Computed values

At the r2SCAN+rVV10 level, an isolated slab with 6 metal-atom layers built from bulk P42/nmc HfO2 in the (110) orientation (indexed using lattice parameters 3.6, 3.6 and 5.2 Å, applied biaxial strain of -1.5%, nothing adsorbed) (remark: not checked against measurements) shows an in-plane stress σ along the 4.97 Å cell vector (bulk reference at the same strain, + tensile, − compressive) of -8.89 GPa, a bulk in-plane stress normal to the 4.97 Å cell axis at the film's strain (negative if compressive) of -6.62 GPa and an absolute value of the bulk shear stress τxy at the film's strain (x along the 4.97 Å lattice vector, z along the film normal) of 0.00 GPa.
According to transition-state theory on RPBE with r2SCAN+rVV10's prefactor, a single Ru adatom on the Ta(110) surface whose outermost layer is one-quarter Cu (remark: not checked against measurements; the added element's arrangement is assumed) has a site-to-site jump frequency per path along the easiest direction at 25 °C of 0.00045 s⁻¹, a site-to-site jump frequency per path along the easiest direction at 100 °C of 0.69 s⁻¹, a site-to-site jump frequency per path along the easiest direction at 250 °C of 3000 s⁻¹ and a site-to-site jump frequency per path along the easiest direction at 400 °C of 310000 s⁻¹.
According to CCSD(T)//PBE0-D3(BJ), the gas-phase reaction Mo(CO)5(PF3) → Mo(CO)5 + PF3 has a DH_298 (bond dissociation enthalpy) of 161.3 kJ/mol.
At the optB88-vdW//rev-vdW-DF2 level, the elementary step CH3NCH* → CH3N* + CH* on Al3Sc(111) with mixed Al/Sc termination (remark: not checked against measurements) shows a reaction energy E_rxn, non-interacting separate adsorbates of -0.72 eV.
At the r2SCAN ΔSCF on r2SCAN+rVV10 geometries level, an O atom (in C4H10AlO4; bonded to C and Al; accepting an H bond from O) of the adsorbed product of the step O-AlMe(OiPr)* + O3 → O-AlMe(OCMe2-OOOH)* (earlier: AlMe2(OiPr) monomer binds at O-H and loses Me as CH4) on hydroxylated α-cristobalite SiO2(101) (single silanols, 4.9 OH/nm²) (coverage = 0.61/nm2) (remark: its lab check passed, but had no case like this; the product may have lower forms) shows an O 1s core-level binding energy (CLBE, from the surface's pre-adsorption vacuum level, aligned to one measured peak) of 537.03 eV, a XPS chemical shift of O 1s from the substrate component of -0.95 eV, an initial-state O 1s chemical shift referenced to the substrate signal of -0.73 eV and an O 1s XPS shift due to final-state effects, measured from the substrate's own peak of -0.22 eV.
At the HSE06 level, Sn substituting for Zn in cubic ZnS (spin magnetic moments of 1 and 0 μB in charge states +1 and 0, respectively) (remark: such energies were too low in their lab check) shows a vertical emission energy for radiative electron capture at charge state +1 of 0.94 eV, a vertical electron photoionization energy of the defect in charge state 0 of 2.18 eV, a photon energy of vertical emission on hole capture at charge 0, if radiative of 1.20 eV and a vertical valence-band-to-defect transition energy, initial charge +1 of 2.44 eV.
According to rev-vdW-DF2, the elementary step PF2O* + * → PF2* + O* on Mo(110) has an O-P bond length in the transition state (breaking bond) of 2.13 angstrom, a rigid-slab imaginary frequency at the first-order saddle point, given as a positive number of 231 1/cm, a net atomic Bader charges summed over the adsorbate in the transition state of -1.24 e and a zero-point energy contribution to the forward activation barrier of -0.05 eV.
According to r2SCAN+rVV10, an F atom (bonded to Al of the surface) of reacted SF4 (split into F2OS (with O from the slab, with no bond to the surface), HF (with H from the slab, with no bond to the surface) and F (on Al)) on a-Al2O3 (7.2 OH/nm²) (coverage = 0.90/nm2) (remark: one small patch, and a learned potential made the glass; the surface is metastable, as it has a lower form; other products may be lower) has a length of the F-Al bond to the substrate of 1.68 angstrom and a z − z(top heavy atom of the adsorbate-free surface) of -0.1 angstrom.
According to HSE06, the chlorine-on-oxygen substitutional defect in amorphous indium-gallium-zinc oxide (In:Ga:Zn molar ratio of 1:3:2) (O site, original bond lengths Ga–O 1.84 Å, Zn–O 1.98 Å, Ga–O 2.01 Å, Zn–O 2.16 Å, EF at the CBM, referenced to ½Cl2 and ½O2) (remark: a learned potential made the glass; not checked against measurements; one site in one model; a lower form of another sort isn't counted) has a formation energy at charge +1 of 3.11 eV.
According to LC-ωPBE-D3(BJ)/SMD//B3LYP-D4, the aqueous cleavage of the Ti-O bond of Ti(OH)3-OSi(OH)3 (a cluster model of a silicate of Ti) by OH⁻ (3 further explicit waters, etchant at 1 mol/L, hydrolysis) (remark: this method missed its lab check; the vibrations don't confirm a saddle; includes the metal's uptake of water; the metal may hold too few waters; forms with a further bridge, which can be much lower, were left out) has a transition-state Gibbs energy with respect to the separated reactants (Ti–O scission, 25 °C) of -9.4 kJ/mol.
According to HSE06 on r2SCAN+rVV10 geometries, polar orthorhombic (space group No. 29) HfO2 with Sc on 6.25% of cation sites, compensating V_O on 1.56% and uncompensated V_O on 3.12% of O sites (σ = 0, single SQS configuration, Hf30Sc2O61) (remark: not checked against measurements) has a calculated energy band gap (counting any defect levels) of 2.13 eV.
According to transition-state theory on rev-vdW-DF2//r2SCAN+rVV10, the reaction [C6H6N]* + Mo(NMe2)4 → NMe2* + [C6H6N]Mo(NMe2)3 (Mo(NMe2)4 = tetrakis(dimethylamido)molybdenum) at a full inhibitor layer of aniline (bound by aniline → C6H6N* + ½ H2; 4.5 per nm²) on bare TiN(100) slab (1.78 nm² supercell, gas pressure 10 Pa) (remark: not checked against measurements; from a constrained structure, not a true saddle; its electronic state is in doubt; the final products' energy is unknown; with estimated vibrations) has a log₁₀ of the net reaction rate per surface site (s⁻¹) at 150 °C, side reactions ignored of -54.7, a log₁₀ of the net reaction rate per surface site (s⁻¹) at 250 °C, side reactions ignored of -45.5 and a log₁₀ of the net reaction rate per surface site (s⁻¹) at 350 °C, side reactions ignored of -39.3.